Simulation summary

clean Cu(111), tricarbonyl(trimethylenemethane)ruthenium adsorbed on a full inhibitor layer of butanoic acid (bound by nPrCOOH → C4H7O2* + ½ H2; 6.1 per nm²), 1.48 nm² periodic slab model / optB88-vdW//r²SCAN+rVV10 (remark: not checked against measurements) / molecular adsorption energy (negative if bound): -0.54 eV